Formula, Theory, Remark, Result
iron trigallide (001) with a scandium monoselenide (100) overlayer, r2SCAN+rVV10, this method failed a lab check: work of separation, work of separation per unit area 1.32 J m⁻²
Bi2Al4O9(100) with a lead sulfide (110) overlayer, r2SCAN+rVV10, -, work of separation per unit area 0.796 J m⁻²; shortest film–substrate distance 2.16 Å; potential step due to the interface dipole 1.35 eV
SrZrN2(10-14) with a germanium monosulfide (001) overlayer, r2SCAN+rVV10, -, work of separation per unit area 0.598 J m⁻²; shortest film–substrate distance 1.87 Å; potential step due to the interface dipole 1.86 eV
"potassium bromide (110) with a copper monotelluride (001) overlayer, coincidence cell 3", r2SCAN+rVV10, this method failed a lab check: work of separation, work of separation per unit area 0.213 J m⁻²
"neodymium niobate (110) with a PtTe(0001) overlayer, coincidence cell 2", r2SCAN+rVV10, this method failed a lab check: work of separation, work of separation per unit area 0.471 J m⁻²
aluminum antimonide (110) with a dicalcium germanide (011) overlayer, r2SCAN+rVV10, -, work of separation per unit area 1.49 J m⁻²; shortest film–substrate distance 2.55 Å; potential step due to the interface dipole -2.16 eV
Sr4P2O(101) with a dysprosium chloride (010) overlayer, r2SCAN+rVV10, -, work of separation per unit area 0.426 J m⁻²; shortest film–substrate distance 3.02 Å; potential step due to the interface dipole 1.45 eV
Cu3AsS4(010) with a Rb2PtS2(011) overlayer, r2SCAN+rVV10, -, work of separation per unit area 0.425 J m⁻²; shortest film–substrate distance 3.24 Å; potential step due to the interface dipole -2.06 eV
cubic cadmium sulfide (110) with a Hf5Te4(100) overlayer, r2SCAN+rVV10, this method failed a lab check: work of separation, work of separation per unit area 0.523 J m⁻²
"tin(110) with a sodium(100) overlayer, coincidence cell 2", r2SCAN+rVV10, -, work of separation per unit area 1.13 J m⁻²; shortest film–substrate distance 3.02 Å; contact potential difference -1.89 eV
P63mc BeO(10-10) on Fm-3m K2PdCl6(111), r2SCAN+rVV10, -, work of separation per unit area 0.352 J m⁻²; shortest film–substrate distance 2.47 Å; potential step due to the interface dipole 0.272 eV
Im-3m Cr(100) on Pnma SrNbO3(010), r2SCAN+rVV10, -, work of separation per unit area 3.81 J m⁻²; shortest film–substrate distance 1.99 Å; contact potential difference 1.84 eV
barium zirconate (100) with a titanium nitride (100) overlayer, r2SCAN+rVV10, this method failed a lab check: work of separation, work of separation per unit area 2.56 J m⁻²
rubidium hydride (100) with a potassium tetrachloropalladate(II) (001) overlayer, r2SCAN+rVV10, -, work of separation per unit area 0.268 J m⁻²; shortest film–substrate distance 2.58 Å; potential step due to the interface dipole -1.33 eV
1T'-MoTe2(001) with a tantalum carbide (100) overlayer, r2SCAN+rVV10, -, work of separation per unit area 0.930 J m⁻²; shortest film–substrate distance 2.86 Å; contact potential difference -1.12 eV
magnesium molybdate (110) with a niobium(110) overlayer, r2SCAN+rVV10, this method failed a lab check: work of separation, work of separation per unit area 1.90 J m⁻²
BBO(11-20) with a SrIn2P2(0001) overlayer, r2SCAN+rVV10, -, work of separation per unit area 0.870 J m⁻²; shortest film–substrate distance 2.13 Å; potential step due to the interface dipole 2.14 eV
Cu2CdSiS4(010) with a diyttrium carbide (0001) overlayer, r2SCAN+rVV10, this method failed a lab check: work of separation, work of separation per unit area 2.07 J m⁻²
Ba2HfS4(001) with an OsAl2(001) overlayer, r2SCAN+rVV10, -, work of separation per unit area 0.963 J m⁻²; shortest film–substrate distance 2.39 Å; potential step due to the interface dipole 0.318 eV
interface between nickel(001) and lanthanum aluminate (11−20), r2SCAN+rVV10, this method failed a lab check: a work of adhesion's change between two substrates, interface separation energy 1.61 J m⁻²; interfacial work of adhesion (bounded above by 2γ of the metal) 1.61 J m⁻²; wetting angle 117 deg
LaCuO3(01-12) with a copper diselenide (010) overlayer, r2SCAN+rVV10, -, work of separation per unit area 1.25 J m⁻²; shortest film–substrate distance 1.72 Å; contact potential difference -1.08 eV
Fm-3m ScAs(100) on Pnma IrSi(011), r2SCAN+rVV10, -, work of separation per unit area 1.60 J m⁻²; shortest film–substrate distance 2.38 Å; contact potential difference -0.569 eV
R-3m RbHoSe2(0001) on P63/mmc MoSe2(0001), r2SCAN+rVV10, -, work of separation per unit area 0.230 J m⁻²; shortest film–substrate distance 3.45 Å; potential step due to the interface dipole -2.07 eV
gold(111) with a ThIr5(10-10) overlayer, r2SCAN+rVV10, -, work of separation per unit area 3.16 J m⁻²; shortest film–substrate distance 2.72 Å; contact potential difference -1.62 eV
titanium dioxide (100) [P42/mnm] with a Mg2NF(001) overlayer, r2SCAN+rVV10, -, work of separation per unit area 1.20 J m⁻²; shortest film–substrate distance 1.79 Å; potential step due to the interface dipole -1.45 eV
Aea2 Si2CN4(100) on Pnma Sr3GeO(010), r2SCAN+rVV10, -, work of separation per unit area 1.79 J m⁻²; shortest film–substrate distance 1.62 Å; potential step due to the interface dipole 2.11 eV
hexagonal molybdenum ditelluride (0001) with a RbNdSe2(10-14) overlayer, r2SCAN+rVV10, -, work of separation per unit area 0.324 J m⁻²; shortest film–substrate distance 3.71 Å; potential step due to the interface dipole -0.278 eV
P4/nmm SnO(001) on Fm-3m K2O(111), r2SCAN+rVV10, -, work of separation per unit area 0.244 J m⁻²; shortest film–substrate distance 3.81 Å; potential step due to the interface dipole 1.83 eV
Fm-3m Ag(111) on R-3m Sb(0001), r2SCAN+rVV10, -, work of separation per unit area 1.02 J m⁻²; shortest film–substrate distance 2.70 Å; contact potential difference 0.251 eV
YPt2(111) with a HoRh(111) overlayer, r2SCAN+rVV10, -, work of separation per unit area 3.28 J m⁻²; shortest film–substrate distance 2.54 Å; contact potential difference 0.196 eV
barium fluoride (110) with a cadmium cyanamide (01-12) overlayer, r2SCAN+rVV10, -, work of separation per unit area 0.423 J m⁻²; shortest film–substrate distance 2.25 Å; potential step due to the interface dipole 1.06 eV
aluminum antimonide (100) with a tantalum carbide (100) overlayer, r2SCAN+rVV10, this method failed a lab check: work of separation, work of separation per unit area 1.40 J m⁻²